DFT results

Li2Si2O5 in Ccc2, at 600 K; r²SCAN; lattice contribution to the thermal conductivity parallel to a: 4.2 W/(m K); lattice thermal conductivity along the b axis: 3.4 W/(m K); lattice thermal conductivity along the c axis: 5.2 W/(m K)
La2SF4 in R-3m, at 300 K; r²SCAN; cutoff frequency for 50% of the phonon heat transport in 100 nm grains: 77 cm-1; cutoff frequency for 90% of the phonon heat transport in 100 nm grains: 180 cm-1
SrLaAgTe2S in Cmcm; HSE06+SOC; thermopower of the undoped material at 900 K assuming DOS-proportional scattering: -157 μV K⁻¹
VSiAs in #129; r²SCAN; plasma energy ħω_p along a: 2.0 eV; plasma frequency ωp along c: 1.8 eV